crystal & system & theory & remark & vacuum level of the positively polarized surface relative to the negatively polarized surface [eV] \\
\hline
a free-standing (011) film of 6 cation layers cut from polar orthorhombic (Pca21) ZrO2 & polar axis c, with 3 H2O taken up on each face and 1 × (H⁺ taken off on the positive face and H⁺ added on the negative face) per 38 Å² cell & r2SCAN on r2SCAN+rVV10 geometries & not checked against measurements; sensitive to the arrangement of H & 0.28 \\
a free-standing (111) film of 5 cation layers cut from polar orthorhombic (Pca21) Hf0.5Zr0.5O2 & polar axis c, Hf and Zr in alternate planes, with 1 NH3 taken up on each face per 45 Å² cell & LDA on r2SCAN+rVV10 geometries & not checked against measurements; sensitive to the arrangement of H & -1.40 \\
polar o-phase (Pca21) HfO$_{2}$ (001) film with 6 layers of metal ions and vacuum on both sides & polar c axis, 2 HCl adsorbed on each surface per 26 Å² cell, surfaces labeled by the as-cut polarization & PBEsol on r2SCAN+rVV10 geometries & not checked against measurements; the film left that phase as it relaxed, and what it became depends on the search; sensitive to the arrangement of H & -0.01 \\